LuPO4 (I41/a), (001) surface, 13.7 Å film | DFT-HSE06 | surface formation energy 0.73 J m-2
(100) Zr₂AgAl₂ surface (#127), 16.6 Å film | rev-vdW-DF2 (remark: doubtful: it includes the strain energy of another functional's geometry) | surface formation energy 1.96 J m-2
(010) MgCoGa₂ surface (#14), 7.1 Å film | HISS (remark: doubtful: it includes the strain energy of another functional's geometry) | surface formation energy 1.64 J m-2
(001) La₄Pd₂Ag₅ surface (#10), 8.9 Å film | DFT-PBEsol | surface formation energy 1.14 J m-2
(100) Hf₂Co₂Au surface (#127), 6.9 Å film | DFT-HSE06 (remark: doubtful: it includes the strain energy of another functional's geometry) | surface formation energy 2.14 J m-2
(112̄0) Hf₂CBi surface (#194), 8.5 Å film | DFT-r2SCAN | surface formation energy 1.59 J m-2
(110) Fe₈Ga surface (#139), 11.9 Å film | MACE-MPA-0 (machine-learned potential) | surface formation energy 2.53 J m-2
NH4At (P-43m), (110) surface, 15.4 Å film | DFT-PBEsol | surface formation energy 0.15 J m-2
(112̄0) Ag₂Al₇ surface (#162), 5.1 Å film | EAM (force field) | surface formation energy 1.07 J m-2
(100) LaYSbO₂ surface (#107), 7.8 Å film | MACE-MPA-0 (machine-learned potential) | surface formation energy 0.66 J m-2
(110) YPtPdIn surface (#216), 11.8 Å film | DFT (LDA) (remark: doubtful: it includes the strain energy of another functional's geometry) | surface formation energy 1.27 J m-2
(101̄0) ScV₂B₆ surface (#191), 13.6 Å film | DFT-HSE06 (remark: doubtful: it includes the strain energy of another functional's geometry) | surface formation energy 4.17 J m-2
FeCo8 (I4/mmm), (100) surface, 11.1 Å film | DFT-r2SCAN (remark: doubtful: it includes the strain energy of another functional's geometry) | surface formation energy 2.77 J m-2
(010) BaCaSi surface (#62), 5.0 Å film | DFT-PBEsol | surface formation energy 0.51 J m-2
(112̄0) Li₂BaCaP₂ surface (#164), 8.8 Å film | DFT (LDA) (remark: doubtful: it includes the strain energy of another functional's geometry) | surface formation energy 0.90 J m-2
Hg2ZnTe3 (Cc), (010) surface, 6.8 Å film | DFT-HSE06 | surface formation energy 0.21 J m-2
(0001) CrRh₃ surface (#194), 6.3 Å film | mBEEF (remark: doubtful: it includes the strain energy of another functional's geometry) | surface formation energy 2.04 J m-2
LaPdSi (P63/mmc), (11-20) surface, 8.4 Å film | HSE12s (remark: doubtful: it includes the strain energy of another functional's geometry) | surface formation energy 1.36 J m-2
(010) SrCuMnSe₃ surface (#11), 5.9 Å film | BEEF-vdW (remark: doubtful: it includes the strain energy of another functional's geometry) | surface formation energy 0.49 J m-2
(001) IrCo₆Ni₅ surface (#71), 15.7 Å film | DFT (LDA) (remark: doubtful: it includes the strain energy of another functional's geometry) | surface formation energy 3.44 J m-2
(100) SrRuSi₃ surface (#107), 6.3 Å film | r²SCAN+SOC (remark: doubtful: it includes the strain energy of another functional's geometry) | surface formation energy 1.05 J m-2
(100) LaRhGa surface (#129), 6.4 Å film | PET-MAD-S 1.6 (machine-learned potential) | surface formation energy 1.08 J m-2
(112̄0) Co₅Pd₃ surface (#156), 6.5 Å film | DFT-PBEsol | surface formation energy 2.26 J m-2
(100) SrAu₃Si₂ surface (#12), 7.3 Å film | DFT-HSE06 (remark: doubtful: it includes the strain energy of another functional's geometry) | surface formation energy 0.78 J m-2